Computed values

| Crystal | Space group | Functional | Remark | Energy of mixing from Cs2GeF2Cl4 and Cs2GeF2Br4 in the I4/mmm structure [meV/atom] |
|---|---|---|---|---|
| Cs2GeF2Br2Cl2 | Fmmm | PET-MAD-S 1.6 (machine-learned potential) | doubtful: the cell and its end members may not have kept one structure | 0.573 |
| Cs₂GeF₂BrCl₃ | Fmm2 | DFT (r2SCAN) | doubtful: the cell and its end members may not have kept one structure | 2.243 |